Simulation summary

Within r²SCAN, strontium gallium phosphide (SrGa2P2) [P6_3/mmc, hexagonal] (at 300 K) is found to have a phonon thermal conductivity in the a direction inside one 100 nm grain of 7.1 W m⁻¹ K⁻¹, a b-axis lattice thermal conductivity of a single 100 nm grain of 7.1 W m⁻¹ K⁻¹ and a phonon thermal conductivity in the c direction inside one 100 nm grain of 4.4 W m⁻¹ K⁻¹.

strontium aluminum chromium oxide (Sr4Al6CrO16) [I-4m2, tetragonal] was studied in r²SCAN (remark: has imaginary modes), where its maximum imaginary frequency in the phonon spectrum (given as negative) equals -67 cm^-1, its maximum phonon frequency equals 1004 cm^-1 and its highest long-wavelength LO phonon frequency ωLO equals 992 cm^-1.

Gd2SiO5 [C2/c, monoclinic] (at 300 K) was studied in r²SCAN, where its cubic-to-harmonic force ratio in percent at classical thermal displacements equals 14, its four-phonon share of heat-carrying phonon scattering in per cent equals 10 and its coherence contribution to lattice thermal conductivity in percent equals 12.

Within r²SCAN, calcium titanium oxide (Ca3Ti2O7) [Cmc2_1, orthorhombic] (remark: signs depend on the cell's orientation) is found to have an optical-phonon contribution to the Pockels tensor element r33 of 33.1 pm/V, an optical-phonon contribution to the Pockels tensor element r23 of 17.0 pm/V, an optical-phonon contribution to the Pockels tensor element r42 of 16.7 pm/V, an optical-phonon contribution to the Pockels tensor element r13 of 9.18 pm/V and an optical-phonon contribution to the Pockels tensor element r51 of 1.36 pm/V.